DFT results

[HSE06 on r²SCAN geometries] indium monoantimonide (InSb) in F-43m, No. 216, substitutional Mn on the In site at the (111) intrinsic stacking fault, charge -1 (remark: not checked against measurements; the cell has little or no gap): dopant segregation energy at the site closest to the fault plane, taken from the side of the polar fault with the lower dopant energy, negative values meaning segregation is favored = -0.001 eV, dopant segregation energy at the most favorable site near the fault, taken from the side of the polar fault with the lower dopant energy, negative values meaning segregation is favored = -0.010 eV
[r2SCAN] argutite (germanium oxide), Ti incorporated on the Ge sublattice, in its lowest form at each charge (remark: the supercell may bias an open shell's anisotropy; not checked against measurements): min eig(Pij), elastic dipole tensor, q = -1, EF − E_VBM = 0 (positive for expansion) = 5.1 eV, elastic dipole P_mid (intermediate eigenvalue, positive for outward expansion of the crystal), charge -1, EF = VBM = 11.9 eV, maximum principal elastic dipole, charge -1, EF − E_VBM = 0 (positive for expansion) = 14.9 eV
[PBEsol on HSE06 geometries] beta-trisilicon tetranitride in P6_3/m, No. 176, Al-H pair (Al_Si–H_i), charge -1, spin 1/2, about Cs symmetry, nucleus: N with 2 Si at 1.70 Å and 1 Al at 1.84 Å, 2.37 Å from the atom with the most spin (remark: this charge is never the stable one; the sign means little, as η is near 1): ¹⁴N NQCC = -1.37 MHz
[transition-state theory on HSE06-D3(BJ)//r²SCAN+rVV10 with a CCSD(T) cluster correction] α-cristobalite SiO2(101) surface with 4.9 single silanols/nm², etch step (*O)3SiF + HCl(g) + H2O(g) → (*O)2SiClF + *OH + H2O(g) (HCl breaking the Si-O back bond, with H2O as the proton's relay), 1.63 nm² cell (remark: r2SCAN+rVV10 missed its lab check on barriers; a lower adsorbed state, with the proton already passed, may exist; the products lie above the transition state): common logarithm of the rate coefficient in s⁻¹ for crossing the barrier from the adsorbed state at 25 °C = -16.3, common logarithm of the rate coefficient in s⁻¹ for crossing the barrier from the adsorbed state at 250 °C = -3.8, common logarithm of the rate coefficient in s⁻¹ for crossing the barrier from the adsorbed state at 600 °C = 2.9
[RPBE on rescaled rev-vdW-DF2 geometries] Ti in place of one Si atom 1.9 Å below the Si-terminated NbSi2(10-12) surface (remark: the same calculation in rev-vdW-DF2 missed its lab check on pure metals): ΔE_sub (Ti from Ti(s), Si to Si(s)) = 1.03 eV, segregation energy relative to the equivalent site 4.1 Å below the surface (negative if this site is favored) = 0.04 eV
[ωB97M-V//ωB97X-D3(BJ)] gaseous GaO2, name: gallium dioxide: O 2p character of the vertically ionized orbital = 89 %, Ga 4p character of the vertically ionized orbital = 8 %, hole-orbital RMS radius (vertical ionisation) = 1.4 Å
[rev-vdW-DF2] Sc(CH3C(CH2)CH3)Cp2 adsorbed on Al/Sc-terminated Al3Sc(111) (remark: some starts fell apart, so it may be short-lived): net Bader charge of the adsorbate = 0.32 e, adsorbate-induced work function change, one adsorbate per 2.03 nm² = -0.81 eV, harmonic ν_max of the adsorbate = 3153 cm^-1
[RPBE//rev-vdW-DF2] the reaction CH2CH* → C2H2* + H* on Al-terminated θ-CuAl2(001): reaction barrier measured from the adsorbed reactant = 1.26 eV
[ωB97M-V//r²SCAN+rVV10] amorphous TiO2 with 4.1 OH per nm², bis(tert-butylimido)bis(dimethylamido)molybdenum adsorbed, 1.46 nm² cell (remark: not checked against measurements; one patch of a glass that a learned potential made): molecular adsorption energy (negative if bound) = -2.00 eV
[ωB97M-V//ωB97X-D3(BJ)] the gas-phase dissociative electron attachment e⁻ + NO3 → NO2⁻ + O, parent molecule: the neutral radical of the nitrato ligand (remark: not checked against measurements): thermochemical threshold at 0 K = -0.21 eV
[ωB97M-V/SMD//B3LYP-D4] Si–N bond cleavage by aqueous H2F3⁻ in the silicon nitride cluster model Si(NH2)2(OH)-NHSiH3, 3 further explicit waters, etchant at 1 mol/L, associative path (remark: this method missed its lab check): reactant-complex free energy at 25 °C, referenced to the free reactants = -2.7 kJ/mol, ΔG_TS1 relative to the sum of the isolated reactants (Si–F bond making, T = 25 °C) = 11.1 kJ/mol, Gibbs free energy of the first intermediate (adduct) relative to the separated reactants at 25 °C = -48.6 kJ/mol, Gibbs free energy of TS2 (2 H transfers) relative to the separated reactants at 25 °C = -25.3 kJ/mol, free energy of intermediate 2 (an adduct) with respect to the isolated reactants at 25 °C = -50.9 kJ/mol, G(TS3, Si-F forming) − G(separated reactants) at 25 °C = -12.9 kJ/mol
[rev-vdW-DF2] one Sb-for-Si substitution 0.5 Å deep in tetragonal WSi2(112) with Si termination (remark: this method missed its lab check on pure metals): energy change on replacing one silicon atom with antimony drawn from gaseous SbH3 less 3/2 H2, the removed atom going to solid silicon = -1.50 eV, segregation energy relative to the equivalent site 4.4 Å below the surface (negative if this site is favored) = -2.03 eV